| crystal | system | theory | remark | closest N···Zr contact, N of the molecule to Zr of the surface [Å] | largest relative Si–N bond length change (elongation) in the adsorbed molecule [%] | Bader charge of the adsorbate [e] |
|---|---|---|---|---|---|---|
| m-ZrO2(-111) hydroxylated with 4.5 bridging OH nm⁻² | bis(dimethylamino)dimethylsilane adsorbed, slab cell with a surface area of 1.33 nm² | r²SCAN+rVV10 | includes a rearrangement of the surface | 2.59 | 4 | 0.07 |